First-principles data

wurtzite GaN (space group P63mc), Li on Ga's site next to Si on Ga's site, charge 0, Cs symmetry, local vibrational mode: the highest of 11, mainly a stretch of N-Si by DFT (r2SCAN) → ²⁸Si→³⁰Si isotope shift of the harmonic frequency for the defect's Si atom -6.4 cm-1, ν_harm(¹⁵N) − ν_harm(¹⁴N) for substitution of one N at a distance of 1.73 Å from the defect Si -20.0 cm-1